1. CSi2 (space group C2/m): PET-OMAD-S (machine-learned potential) atomic volume 13.1 Å³ per atom
2. SrAl2S2Se2 (space group Cccm): LDA atomic volume 23.7 Å³ per atom